Computed values

DFT (r2SCAN) gives a Ga atom (bonded to 4 O; 3.82 Å from the defect) at an O vacancy holding two H (charge 0; as two H on metals; the missing O was bonded to 1 In and 2 Ga; nearest metals Ga at 1.6 Å, In at 2.2 Å, Ga at 2.5 Å, Zn at 2.9 Å and Ga at 3.6 Å) in reduced-density amorphous InGaZnO4 (ρ = 5.53 g cm⁻³) (remark: such values missed their lab check; a learned potential made the glass) a ⁷¹Ga quadrupole coupling C_Q (eQV_zz/h) of -10.8 MHz and an EFG asymmetry parameter η of 0.46.